Simulation summary

Calculations on orthorhombic Ag<sub>2</sub>Mg<sub>10</sub>Y [Fmmm] with r²SCAN yield a width of hyperbolic range of 0.00 eV and a mean interband ε2 from 800 to 2500 nm of 47. Calculations on orthorhombic RhScSi<sub>2</sub> [Pnma] with r²SCAN yield a reflectance (450 nm) of 52 %, a reflectance (550 nm) of 52 %, a reflectance (633 nm) of 49 % and a reflectance (650 nm) of 48 %. Calculations on tetragonal Ir<sub>2</sub>Fe [I4/mmm] with r²SCAN yield a bulk modulus of 278 GPa. Calculations on orthorhombic Sn<sub>3</sub>AgBa<sub>2</sub> [Fmmm] with r²SCAN yield a permittivity at 633 nm (ε1) of 4.4 and a permittivity at 633 nm (ε2) of 19. With r²SCAN, we obtain for tetragonal Zn<sub>12</sub>Ag<sub>3</sub>Cu [P4/mmm] a nearest neighbours (Cu–Zn) of 2.62 Å, a nearest neighbours (Zn–Zn) of 2.62 Å and a nearest neighbours (Ag–Zn) of 2.73 Å. Calculations on cubic Bi<sub>2</sub>Gd<sub>2</sub>O<sub>7</sub> [Fd-3m] with r²SCAN yield a magnetisation of 0.94 T and a spin polarisation at Fermi level of -48 %. With r²SCAN, we obtain for tetragonal AgCeAsO [P4/nmm] a formation energy of -1.9 eV per atom. Calculations on the 197Au Mössbauer spectrum of cubic Au<sub>2</sub>AgMg [Fm-3m] with r²SCAN yield a quadrupole splitting (Au) of 0.00 mm/s. With r²SCAN, we obtain for tetragonal RhCo<sub>2</sub>Nb<sub>8</sub>Sb<sub>4</sub> [I-42m] a volume of 18 Å³ per atom. Calculations on CsAtF [I4/mmm] with r2SCAN+rVV10 shifted to the HSE06 gap yield a calculated onset above band gap of 0.44 eV, an onset of direct absorption at 10 per μm of 4.19 eV, a direct absorption at 589 nm of 0.00 per μm and an efficiency of an ideal solar cell 0.5 μm thick by direct absorption of 7.0 %. With r²SCAN, we obtain for trigonal Hg<sub>2</sub>MgRb<sub>3</sub>F<sub>9</sub> [P-3m1] an electrons per atom (filled shells, Rb 4p) of 6.0, a band centre from the valence band top (filled shells, Rb 4p) of -8.30 eV, an electrons per atom (filled shells, Hg 5d) of 9.9, a band centre from the valence band top (filled shells, Hg 5d) of -3.99 eV, an electrons per atom (filled shells, F 2p) of 5.8 and a band centre from the valence band top (filled shells, F 2p) of -2.35 eV. Calculations on hexagonal Al<sub>4</sub>GaCa<sub>5</sub>Si<sub>5</sub> [P-6m2] with r²SCAN yield a resistivity times mean free path along worst axis of 39.1 ×10⁻¹⁶ Ω m². Calculations on Pb6B10O21 [P-1] with r²SCAN yield a mean Bader charge (Pb) of 1.45 e, a mean Bader charge (B) of 2.42 e and a mean Bader charge (O) of -1.57 e. With r2SCAN+rVV10 shifted to the HSE06 gap, we obtain for rhombohedral CuKRb<sub>2</sub>Cs<sub>2</sub>Sb<sub>2</sub> [R-3m] a refractive index at long wavelengths of 2.54, an electronic permittivity of 6.43, a refractive index at 589 nm of 3.52, a birefringence at long wavelengths of 0.289, a birefringence at 589 nm of 0.943 and an onset of direct absorption at 1 per μm of 2.09 eV. Calculations on HfZrTiNi2Pd2As4 [Pm] with r²SCAN yield an elastic constant (C44) of 71.2 GPa, an elastic constant (C55) of 62.0 GPa, an elastic constant (C66) of 73.1 GPa, an elastic constant (C15) of -3.8 GPa, an elastic constant (C25) of 3.1 GPa and an elastic constant (C35) of -9.0 GPa. Calculations on monoclinic PuSr<sub>2</sub>Rb<sub>3</sub>O<sub>6</sub> [C2/m] with r2SCAN+U yield a magnetisation of 0.16 T. With r²SCAN, we obtain for tetragonal SnCoZr<sub>4</sub> [P4/mcc] a nearest neighbours (Zr–Co) of 2.70 Å and a nearest neighbours (Sn–Sn) of 2.82 Å. With r2SCAN+rVV10, we obtain for monoclinic Cs<sub>2</sub>GeSe<sub>2</sub>S [C2/m] a shear modulus of 7.0 GPa, a Young's modulus of 18.3 GPa, a Poisson ratio of 0.31, a density of 4.06 g/cm³, a hydrostatic bulk modulus of 15.4 GPa and a universal anisotropy index of 3.4. With r²SCAN, we obtain for hexagonal AuEuP [P6<sub>3</sub>/mmc] a shear modulus of 42.1 GPa, a Young's modulus of 107 GPa, a Poisson ratio of 0.27, a density of 9.54 g/cm³, a hydrostatic bulk modulus of 73.9 GPa and a universal anisotropy index of 0.27. With r2SCAN+rVV10 shifted to the HSE06 gap, we obtain for tetragonal BiSr<sub>2</sub>Cs<sub>2</sub>P [P4mm] a refractive index at 589 nm (across c) of 3.05 and a refractive index at 589 nm (along c) of 3.18. With r2SCAN+rVV10, we obtain for orthorhombic ZnGdKSe<sub>3</sub> [Cmcm] a field gradient Vzz (K) of -0.134 ×10²¹ V/m², a field gradient's asymmetry (K) of 0.60, a quadrupole coupling size (K) of 0.195 MHz, a highest NQR line (K) of 0.103 MHz, a field gradient Vzz (Gd) of 7.63 ×10²¹ V/m² and a field gradient's asymmetry (Gd) of 0.17. With r2SCAN+rVV10, we obtain for RbAg2HfBr8 [P-1] a states at Fermi level with spin-orbit coupling of 0.19 per eV per atom. Calculations on cubic Rh<sub>2</sub>MnTe<sub>4</sub> [Fd-3m] with r2SCAN+rVV10 yield an electrons per atom (filled shells, Mn 3d) of 5.5, a band centre from the valence band top (filled shells, Mn 3d) of -3.21 eV, an electrons per atom (filled shells, Rh 4d) of 8.3, a band centre from the valence band top (filled shells, Rh 4d) of -2.50 eV, an electrons per atom (filled shells, Te 5s) of 1.8 and a band centre from the valence band top (filled shells, Te 5s) of -11.44 eV. With r²SCAN, we obtain for RhPt3Ge4 [Pm] a permittivity at 633 nm (ε1) of 10 and a permittivity at 633 nm (ε2) of 19.